Calculated properties

PtPdTa6 (Pm-3) | EAM (force field) | volume 18.2 Å³ per atom
CoTi3S6 (R3), R3 configuration, 45% heteroatomic pairs | PET-OMat-S (machine-learned potential) | volume 17.1 Å³ per atom
ordered Cd0.75Zn0.25S (R-3m) | DFT-PBEsol | volume 18.7 Å³ per atom
L12 AgCu3 (Pm-3m) | optB86b-vdW | volume 13.1 Å³ per atom
ordered NaBa0.5Sr0.5BO3 (Cm), -2% biaxial strain parallel to (100) | DFT-PBEsol | volume 12.4 Å³ per atom
AgCu7 (R-3m) | DFT-PBEsol | volume 12.1 Å³ per atom
In2Au2Sb (P-3m1) | PET-OMAD-S (machine-learned potential) | volume 23.4 Å³ per atom
ZnBiSbO (P4/nmm) | DFT-PBEsol | volume 20.0 Å³ per atom
Pb3MgS4 (C2/m), -1% biaxial strain parallel to (001) | PET-OMat-S (machine-learned potential) | volume 24.5 Å³ per atom
WNb3C2N2 (P3m1) | r2SCAN+rVV10 | volume 11.0 Å³ per atom
Si3As4 (P-43m) | DFT-r2SCAN | volume 21.6 Å³ per atom
Ga6PtNi3La (Amm2) | SevenNet-0 (machine-learned potential) | volume 16.0 Å³ per atom
Mo2WTaSe8 (P-6m2) | GFN1-xTB (tight binding) (remark: doubtful: it relaxed to a cell whose proportions differ from the given one's by over 8%) | volume 19.3 Å³ per atom
SnIrZrLi (F-43m) | DFT-r2SCAN | volume 16.8 Å³ per atom
Co3CaSiGe3O12 (R-3) | DFT-PBEsol | volume 9.3 Å³ per atom
CaYB2S6 (R-3), at 0.5 GPa | DFT-r2SCAN | volume 22.6 Å³ per atom